First-principles data

α-cristobalite SiO2(101) slab with 4.9 single Si–OH groups per square nanometer of surface, reaction OH* + phenol → OPh* + H2O (surface group's replacement), in-plane supercell area of 1.63 nm² / HSE06-D3(BJ)//r2SCAN+rVV10 / position of the reacted slab's lowest empty electronic state relative to E_vac after release of any product gas: -1.19 eV